Formula	Space group	Case	Functional	Nearest-neighbor W-Ge distance (charge state +1) [Å]	Nearest-neighbor W-Ge distance (charge state 0) [Å]
diamond-cubic germanium	Fd-3m, #227	W interstitial	DFT-r2SCAN	2.46	2.44